1. Yb₂OS₂(010) surface in P2₁/c, monoclinic, 6.7 Å thick film: DFT (PBEsol) γ_surf 1.23 J/m²
2. calcium monoaluminate in P2₁/m, monoclinic, Pt atom occupying an Al lattice site (site 2 of 2), 6.25% Pt substitution: DFT (r2SCAN) a 5.578 Å, b lattice parameter 3.830 Å, cell length c 7.054 Å, average bond length at the dopant site (6 nearest neighbors) 2.068 Å, volumetric strain based on volume per atom 2.212 %
3. β-zinc diphosphide in P2₁/c, monoclinic: DFT-LDA E_f -0.26 eV atom⁻¹; vs experiment: ZnP2 (phase not stated): formation enthalpy -24.3 kcal/mol (298 K)
4. Sc₅Ir₃ in P1̄, triclinic, neutral Ir self-interstitial, 32-atom cell, Sc-rich growth conditions: PET-OMAD-S (machine-learned potential) defect formation energy 1.86 eV
5. V3Pd2 in I4/mmm, neutral O interstitial, 25-atom cell, from the pure elements: DFT-LDA (remark: doubtful: it includes the strain energy of another functional's geometry) defect formation energy -1.60 eV
6. ordered K₀.₅Li₀.₅CuCl₂ in I222, orthorhombic, neutral Cl vacancy, 32-atom host supercell: HSE12 (remark: doubtful: the result may have an error that comes from the set-up or the analysis) maximum site-projected spin moment 0.127 μ_B
7. TiAuAl in F4̄3m, cubic: DFT (PBEsol) atomic volume 18.4 Å3/atom
8. U₂Fe₂Sn(100) surface in P4/mbm, tetragonal, 10.8 Å thick film: DFT-LDA E_vac − EF 3.71 eV
9. YFePdSi₂(100) surface in I4̄m2, tetragonal, 5.9 Å thick film: SevenNet-l3i5 (machine-learned potential) γ_surf 1.48 J/m²
10. TaWMoP₃ in R3, rhombohedral, vanadium atom occupying a Ta lattice site, substitution level 1/4: hybrid DFT (HSE06) density of states within about 0.4 eV of the Fermi energy 0.377 states/eV per atom
11. Hf₂VPt(110) surface in P4/mmm, tetragonal, 6.9 Å thick film: BLYP net magnetic moment μ 0.52 μ_B/atom
12. ordered AmAs₀.₅P₀.₅ in P4/mmm, tetragonal: DFT (PBEsol) net magnetic moment μ 3.00 μ_B/atom